First-principles data

When an In atom (bonded to 5 O; to 6 O without the defect; 2.44 Å from the defect) at an O vacancy (charge +2; the missing O was bonded to 2 In and 2 Ga; nearest metals In at 2.2 Å, Ga at 2.2 Å, Ga at 2.3 Å, In at 2.4 Å and In at 3.0 Å) in amorphous In-Ga-Zn-O (In:Ga:Zn = 3:2:1) is calculated with HSE06 on r2SCAN geometries (remark: such values missed their lab check, which had only other elements; a learned potential made the glass; includes a lasting rearrangement of the glass), the ¹¹⁵In quadrupolar coupling constant C_Q is 161 MHz.